Calculated properties

Cu2O(111) (clean surface), etch step HF(g) → F (on 1 Cu) + H (on 1 O), with the surface's Cu-Cu, Cu-Cu and Cu-Cu formed, and Cu-Cu, Cu-Cu, Cu-Cu, Cu-Cu, Cu-Cu and Cu-Cu parted (HF splitting its H-F bond, starting over Cu and O), supercell cross-section 1.24 nm²
functional: r²SCAN+rVV10
remark: the starting surface has a lower form; the surface is metastable, as it has a lower form; charges from the smooth valence density
total Bader charge of the atoms that came from the gas (with the products adsorbed): -0.03 e